{"compound": "NH adsorbed on the Ru (0001) facet", "method": "optB88-vdW//rev-vdW-DF2", "remark": "the same calculation in rev-vdW-DF2 missed its lab check", "formation energy relative to NH₃(g) and H₂(g) [eV]": -0.80}
{"compound": "adsorbed H atom on CH₃-precovered Ir(111), CH₃ precoverage 7.8 × 10¹⁴ cm⁻²", "system": "supercell area of 1.03 nm²", "method": "optB88-vdW//rev-vdW-DF2", "remark": "the same calculation in rev-vdW-DF2 missed its lab check on clean surfaces", "formation energy referenced to gas-phase H₂ [eV]": -0.24, "adsorption energy penalty vs. the clean surface (positive = weaker binding) [eV]": 0.23}
{"compound": "MoCp(CO)(NO) adsorbed on Mo(321)", "method": "r²SCAN+rVV10//rev-vdW-DF2", "remark": "the same calculation in rev-vdW-DF2 missed its lab check; some starts fell apart, so it may be short-lived", "reaction energy of formation from solid molybdenum and the gases CH₄, H₂O, NH₃ and H₂ [eV]": 5.43}
{"compound": "interstitial F in amorphous InGaZnO4 (cooled at 270 K/ps)", "system": "at a site where it rests at charge -1 as a fluoride ion, with F bonded to Zn at 2.09 Å, In at 2.17 Å, In at 2.23 Å, Fermi level at the conduction band minimum, against ½F2", "method": "DD-PBE0", "remark": "a learned potential made the glass; not checked against measurements; one site in one model; includes a lasting rearrangement of the glass", "defect formation energy E^f[X^q] for q = -1 [eV]": -4.10}
{"compound": "CNH adsorbed on Al-terminated γ-TiAl(110)", "method": "r²SCAN+rVV10//rev-vdW-DF2", "remark": "the same calculation in rev-vdW-DF2 missed its lab check; the slab's lower magnetic state isn't used", "reaction energy to form it from the gases CH₄, NH₃ and H₂ [eV]": 1.39}
{"compound": "O-site N in amorphous Ga-Zn mixed oxide ([Ga]:[Zn] = 1:5)", "system": "O site with Ga–O = 1.87 Å and Zn–O = 2.02, 2.03, 2.12 Å before defect formation, EF = E_CBM, chemical potentials from ½N₂ and ½O₂", "method": "r²SCAN", "remark": "a learned potential made the glass; not checked against measurements, and a related check on crystals missed; a single hole may be bound too weakly; one site in one model", "defect formation energy E^f[X^q] for q = 0 [eV]": 4.56}
{"compound": "Rh(hfac) adsorbed on Rh(111)", "system": "hfac: hexafluoroacetylacetonate", "method": "r²SCAN+rVV10//rev-vdW-DF2", "remark": "the same calculation in rev-vdW-DF2 missed its lab check; the slab's lower magnetic state isn't used", "reaction energy of formation from solid rhodium and the gases H₂O, CH₄, HF and H₂ [eV]": 10.10}
{"compound": "HfN (hafnium mononitride)", "space_group": "Fm-3m", "system": "neutral nitrogen monovacancy, rich limits from the elemental reference phases or the onset of spontaneous vacancy formation, neglecting secondary compound phases", "method": "RPBE on r²SCAN geometries", "remark": "not checked against measurements", "formation energy under Hf-rich conditions [eV]": 0.00, "formation energy under N-rich conditions [eV]": 0.77}
{"compound": "N occupying the oxygen site in amorphous 3:2:1 In-Ga-Zn oxide", "system": "EF = E_CBM, chemical potentials from ½N₂ and ½O₂, O site with bonds of 1.87 Å to Ga, 2.04 and 2.09 Å to Zn and 2.10 Å to In before substitution", "method": "DD-PBE0", "remark": "a learned potential made the glass; not checked against measurements, and a related check on crystals missed; one site in one model", "defect formation energy E^f[X^q] for q = -1 [eV]": 3.59}
{"compound": "interstitial O in amorphous In-Ga-Zn oxide (In:Ga:Zn = 1:3:6)", "system": "at a site where it rests at charge 0 as a peroxide ion, with O bonded to Ga at 1.92 Å, Zn at 2.02 Å, and O bonded to Zn at 2.05 Å, Zn at 2.06 Å, In at 2.65 Å, Fermi level at the conduction band minimum, against ½O2", "method": "HISS", "remark": "a learned potential made the glass; not checked against measurements, and a related check on crystals missed; one site in one model", "defect formation energy E^f[X^q] for q = 0 [eV]": 1.15, "defect formation energy E^f[X^q] for q = -2 [eV]": -2.12}
{"compound": "Ta(HCl)(NH)Cl adsorbed on (10-11)-oriented ε-TaN terminated by nitrogen atoms", "method": "r²SCAN+rVV10//rev-vdW-DF2", "remark": "the same calculation in rev-vdW-DF2 missed its lab check; some starts fell apart, so it may be short-lived", "formation energy relative to Ta(s), HCl(g), NH₃(g) and H₂(g) [eV]": -3.90}
{"compound": "CHNH adsorbed on Mo/N-terminated β-Mo2N(001)", "method": "rev-vdW-DF2", "remark": "this method missed its lab check", "reaction energy to form it from the gases CH₄, NH₃ and H₂ [eV]": 0.32}
{"compound": "N occupying the oxygen site in amorphous 1:1:4 In-Ga-Zn oxide", "system": "host O site with Ga/Zn/In/Zn neighbours originally at 1.84/1.99/2.18/2.25 Å, EF at CB minimum, w.r.t. ½N₂ and ½O₂", "method": "r²SCAN", "remark": "a learned potential made the glass; not checked against measurements, and a related check on crystals missed; a single hole may be bound too weakly; one site in one model", "defect formation energy E^f[X^q] for q = 0 [eV]": 4.59}